breakdown of CHC already adsorbed on ruthenium (10-11) into CH* and adsorbed C; harmonic transition-state theory on RPBE//rev-vdW-DF2; log10 of the forward rate constant in s⁻¹ at 200 °C: 7.3; log10 of the forward rate constant in s⁻¹ at 300 °C: 8.3; log10 of the forward rate constant in s⁻¹ at 400 °C: 9.0; log10 k_b (s⁻¹ per site, unit coverages) at 300 °C: -0.3
reaction Mo((CH3)3CN)2(N(CH3)2)2* → Mo(CH3C(CH2)(CH3)N)((CH3)3CN)(N(CH3)2)2* + H* on Mo(110); harmonic transition-state theory on optB88-vdW//rev-vdW-DF2 (remark: the same calculation in rev-vdW-DF2 missed its lab check on barriers); log10 of the forward rate constant in s⁻¹ at 200 °C: 5.1; log10 of the forward rate constant in s⁻¹ at 300 °C: 6.4; log10 of the forward rate constant in s⁻¹ at 400 °C: 7.3; log10 k_b (s⁻¹ per site, unit coverages) at 300 °C: 3.0; log10 of the reactive sticking probability at 300 °C: 0.0